Simulation summary

Q: What does DFT-r2SCAN give for Sr2RhPt3Si4 (#115)?
A: The volume is 18.0 Å³ per atom.

Q: What does SevenNet-0 (machine-learned potential) give for Ca3OTe2 (#164) (remark: doubtful: the cell is unstable against strain in DFT)?
A: The elastic constant C11 is 54.40 GPa, the elastic constant C12 is 66.73 GPa, the elastic constant C13 is 34.95 GPa, the elastic constant C33 is 86.63 GPa and the elastic constant C44 is 31.36 GPa.

Task: estimate the r2SCAN+D3(BJ) result for H3PSe4 (Cm).
Answer: hole mass (harmonic mean over directions) 1.256 m_e

Q: What does r2SCAN-L give for NpPd2Si2 (#139) (+1.2% biaxial strain parallel to (110)) (remark: not the ground state)?
A: The net magnetic moment is 0.77 μB per atom.

Task: estimate the PET-OMAD-S (machine-learned potential) result for Zn4Ag4Bi3Sb (#107).
Answer: elastic constant C44 9.60 GPa, Poisson's ratio (Hill average) 0.401, longitudinal speed of sound in a polycrystal 2.983 km/s, transverse speed of sound in a polycrystal 1.212 km/s and elastic Debye temperature 149.3 K

Task: estimate the SevenNet-l3i5 (machine-learned potential) result for KSnTe2 (#140) (remark: without LO-TO splitting).
Answer: highest zone-center phonon frequency 123 cm⁻¹

Task: estimate the DFT-PBEsol result for MoCoGe (#62).
Answer: volume 13.1 Å³ per atom

Q: What does MACE-MPA-0 (machine-learned potential) give for C8Br8O2Te2 (#2) (remark: doubtful: it includes the strain energy of another functional's geometry)?
A: The formation energy is 0.03 eV per atom.

Q: What does DFT-r2SCAN give for MgZnSe2 (P1)?
A: The energy relative to the Pmc21 order is 2.004 meV/atom.

Q: What does r2SCAN+D3(BJ) give for Al4TeSe2S (#156)?
A: The density is 3.456 g/cm³, the mean distance to the nearest neighbour is 2.465 Å, the lattice constant a is 3.780 Å, the lattice constant c is 16.52 Å and the mean distance from the Al site to its 4 nearest neighbours is 2.493 Å.

Q: What does MACE-MPA-0 (machine-learned potential) give for CdMnSi (#129)?
A: The volume is 16.1 Å³ per atom.

Task: estimate the r2SCAN-L result for CoSb3Se3S5 (#8).
Answer: density of states within about 0.4 eV of the Fermi level 0.416 states/eV per atom

Q: What does DFT-PBEsol give for SrY3Mg4 (#123) (lattice parameters set to SrCa3Mg4 values)?
A: The mean distance to the nearest neighbour is 3.408 Å and the mean distance from the Y site to its 8 nearest neighbours is 3.421 Å.

Q: What does PET-OMat-S (machine-learned potential) give for Y3ScO6 (#148) (at p = 4 GPa)?
A: The volume is 13.9 Å³ per atom.

Q: What does DFT-PBEsol give for TaB3 (#166)?
A: The formation energy is -0.52 eV per atom.

Task: estimate the HSEsol result for TaTi2Se6 (#12).
Answer: calculated band gap 0.00 eV